Crystal	System	Functional	Remark	Shortest adsorbate-to-substrate C–Ru bond distance [Å]	Shortest adsorbate-to-substrate O–Ru bond distance [Å]	Maximum C–C bond distance in the adsorbate [Å]	Maximum Ru-O bond length within the adsorbate [Å]	Maximum C-O bond length within the adsorbate [Å]
adsorbed [Ru(acac)3] on the (0001) surface of ruthenium	acac: acetylacetonate	rev-vdW-DF2	an adsorbed state has a lower form, perhaps behind a barrier	2.14	2.04	1.52	2.07	1.41